Calculated properties

- Cd₄Zn₃S₇ in Imm2, substitutional Sb on the S site (Sb_S) (site 4 of 7), substituted fraction x = 1/14: PBEsol substitution energy 2.70 eV